DFT results

Calculations on TlHgPS$_{4}$ [P2$_{1}$/m] with r2SCAN+rVV10 yield a conduction-band effective mass of 0.58 m₀. With r2SCAN+rVV10, we obtain for C12H8N6O2S [C2/c] a conduction-band effective mass of 2.50 m₀. Calculations on Rb$_{2}$CdP$_{2}$Se$_{6}$ [P2$_{1}$/c] with r2SCAN+rVV10 yield a conduction-band effective mass of 0.86 m₀. With r2SCAN+rVV10, we obtain for rock-salt lead selenide a conduction-band effective mass of 0.17 m₀. In experiments on it, the electron mass is 0.3 m_e (density-of-states). Calculations on Rb$_{3}$LiMg$_{2}$Cl$_{8}$ [P-3m1] with r2SCAN+rVV10 yield a conduction-band effective mass of 0.45 m₀. With r2SCAN+rVV10, we obtain for CaY$_{2}$Te$_{2}$Se$_{2}$ [P2/m] a conduction-band effective mass of 0.40 m₀. Calculations on Tl3DyBi2Se6 [C2/m] with r2SCAN+rVV10 yield a conduction-band effective mass of 0.26 m₀. With r2SCAN, we obtain for CuScOS [P222$_{1}$] a conduction-band effective mass of 1.00 m₀.